rVV10 predicts that ordered Al0.5Ga0.5S in Cm (on the lattice of AlGaSe2) has a hole mass (harmonic mean over directions) of 0.714 m_e.
SCAN+rVV10 predicts that LiTaIrAl in F-43m has a hole mass (harmonic mean over directions) of 0.266 m_e.
PBEsol gives CaLaAuSSe2 in Cmcm (at 2 GPa) a hole mass (harmonic mean over directions) of 0.802 m_e.
LDA gives Pb2MgSe3 in Immm a hole mass (harmonic mean over directions) of 0.180 m_e.
r2SCAN+SOC predicts that LuSc3C3 in Cc has a hole mass (harmonic mean over directions) of 0.186 m_e.
SCAN predicts that InGaAl3P5 in R3m has a hole mass (harmonic mean over directions) of 0.353 m_e.
LDA predicts that rubidium azide in R-3m (remark: doubtful) has a hole mass (harmonic mean over directions) of 1.862 m_e.
rSCAN predicts that Ca3STe2 in P-3m1 has a hole mass (harmonic mean over directions) of 0.394 m_e.
optB88-vdW predicts that InGaMgO4 in R3m (remark: doubtful) has a hole mass (harmonic mean over directions) of 2.921 m_e.
r²SCAN gives Ruddlesden-Popper Sr2SnO4 in I4/mmm (at 6 GPa) a hole mass (harmonic mean over directions) of 1.349 m_e.
rVV10 gives C14H8Se2 in P21/c (+2% biaxial strain in the (100) plane) (remark: doubtful) a hole mass (harmonic mean over directions) of 2.182 m_e.
r²SCAN predicts that La2WO6 in Pmn2_1 (-2.25% biaxial strain in the (001) plane) (remark: doubtful) has a hole mass (harmonic mean over directions) of 2.387 m_e.
r2SCAN+D3(BJ)-ATM predicts that monoclinic Cu2SiS3 (+5.4% shear strain between [100] and [010]) has a hole mass (harmonic mean over directions) of 0.731 m_e, an energy relative to the unstrained cell of 6.741 meV/atom and a shear stress of 2.312 GPa.
r2SCAN+rVV10 gives C6H2Cl2N2O in P2_12_12_1 (on the lattice of C6H2Br2N2O) (remark: doubtful) a hole mass (harmonic mean over directions) of 8.075 m_e.
rev-vdW-DF2 predicts that Ge3Cl4Br2 in P-3m1 (remark: doubtful) has a hole mass (harmonic mean over directions) of 1.242 m_e.
TPSS predicts that ordered In0.4Al0.6P in R3m (-1% biaxial strain in the (0001) plane) has a hole mass (harmonic mean over directions) of 0.331 m_e.
mTASK predicts that ordered PbSnSe0.25Te1.75 in R3m has a hole mass (harmonic mean over directions) of 0.097 m_e.
r²SCAN predicts that ScBiO4 in Cmmm (at 2 GPa) has a hole mass (harmonic mean over directions) of 1.629 m_e.
LDA predicts that CaGaAsO in P6_3mc (+1.5% shear strain between [0001] and [1-100]) has a hole mass (harmonic mean over directions) of 0.194 m_e.
r²SCAN predicts that MgAl2O4 spinel in Fd-3m (-0.5% biaxial strain in the (110) plane) (remark: doubtful) has a hole mass (harmonic mean over directions) of 2.327 m_e.
r2SCAN+rVV10 gives TiHf2S5Se in Cm a hole mass (harmonic mean over directions) of 0.299 m_e.
optB88-vdW gives alpha-PbO2-type stannic oxide in Pbcn (-1.5% biaxial strain in the (100) plane) (remark: doubtful) a hole mass (harmonic mean over directions) of 1.420 m_e.
LDA+U gives Au2Bi2ZrO4Se2 in I4/mmm (remark: doubtful: the gap is so narrow that the bands may be inverted) a hole mass (harmonic mean over directions) of 0.505 m_e.
r2SCAN+D3(BJ) predicts that C4H6N4O3S2 in P-1 (-1.5% biaxial strain in the (100) plane) (remark: doubtful) has a hole mass (harmonic mean over directions) of 5.970 m_e.
r²SCAN gives CaAg2SnSe4 in I-42m (remark: doubtful) a hole mass (harmonic mean over directions) of 0.399 m_e.
PBEsol gives LiNbRuSi in F-43m (remark: doubtful: the gap is so narrow that the bands may be inverted) a hole mass (harmonic mean over directions) of 0.598 m_e.
revTPSS gives Na2TeO4 in Cmcm (remark: doubtful) a hole mass (harmonic mean over directions) of 3.218 m_e.
r2SCAN+D3(BJ) gives ordered CuSbSe0.75S0.25Te in Pm (-2% biaxial strain in the (001) plane) a hole mass (harmonic mean over directions) of 0.393 m_e, an energy relative to the unstrained cell of 7.232 meV/atom and a mean in-plane stress, positive in tension of -2.281 GPa.
MN15-L predicts that LiAg2Cl3 in Cmcm has a hole mass (harmonic mean over directions) of 0.759 m_e and a median energy of the optical transitions of 9.302 eV.
r2SCAN+D3(BJ) predicts that neon in Fm-3m (remark: doubtful: two programs disagree under rVV10) has a hole mass (harmonic mean over directions) of 5.444 m_e.
SCAN predicts that Sn3GeSi2 in C222 has a hole mass (harmonic mean over directions) of 0.048 m_e and an energy relative to the I-4m2 order of -0.152 meV/atom.
TASK predicts that MgMnSe2 in P-4m2 (-1% biaxial strain in the (001) plane) has a hole mass (harmonic mean over directions) of 0.529 m_e and a largest spin moment on one atom of 4.462 μB.